Calculated properties

cubic Mo [Im-3m, No. 229], Ti-Cl complex formed by replacing two Mo atoms with one Ti and one Cl, separated by 4.15 Å, their lattice sites by 4.46 Å, 2 host atoms adjacent to both, 108-site supercell / r2SCAN meta-GGA / change in relaxation volume upon pair formation 0.1 Å^3 / maximum displacement d_max of the host atoms 0.08 Å / QTAIM atomic charge q(Ti) 1.22 e / nearest Ti–Mo separation 2.74 Å / offset Δr(Ti) from the lattice site 0.01 Å / QTAIM atomic charge q(Cl) -0.79 e
cubic Cu [Fm-3m, No. 225], pair of substitutional nickel (replacing copper) and interstitial nitrogen atoms, 108-site supercell, pair separation 4.04 Å, 1 common host neighbor, N coordinated by 6 Cu / r2SCAN meta-GGA / change in relaxation volume upon pair formation -0.1 Å^3 / maximum displacement d_max of the host atoms 0.13 Å / QTAIM atomic charge q(Ni) -0.06 e / nearest Ni–Cu separation 2.46 Å / offset Δr(Ni) from the lattice site 0.04 Å / QTAIM atomic charge q(N) -1.20 e
cubic Nb [Im-3m, No. 229], pair of substitutional titanium (replacing niobium) and interstitial oxygen atoms, 108-site cell, d_pair = 1.95 Å, 4 host neighbors in common, CN(O–Nb) = 5 / r2SCAN meta-GGA / change in relaxation volume upon pair formation -1.4 Å^3 / maximum displacement d_max of the host atoms 0.37 Å / QTAIM atomic charge q(Ti) 0.95 e / nearest Ti–Nb separation 2.74 Å / offset Δr(Ti) from the lattice site 0.37 Å / QTAIM atomic charge q(O) -1.39 e
Ru [P63/mmc], Cl-F pair (Cl off-centre on a vacant Ru site and F off-centre on a vacant Ru site), 96-site supercell, 4.37 Å apart, on lattice sites 4.27 Å apart, sharing no host neighbours, Cl beside 3 Ru, F beside 3 Ru / r2SCAN meta-GGA / change in relaxation volume upon pair formation 0.7 Å^3 / maximum displacement d_max of the host atoms 0.10 Å / QTAIM atomic charge q(Cl) -0.46 e / nearest Cl–Ru separation 2.26 Å / offset Δr(Cl) from the lattice site 0.64 Å / QTAIM atomic charge q(F) -0.68 e
cubic Co [Fm-3m, No. 225], C_i–C_i defect pair, 108-site supercell, pair separation 3.72 Å, 1 common host neighbor, each C coordinated by 6 Co / r2SCAN meta-GGA / change in relaxation volume upon pair formation 1.5 Å^3 / maximum displacement d_max of the host atoms 0.17 Å / QTAIM atomic charge q(C) -0.98 e / nearest C–Co separation 1.82 Å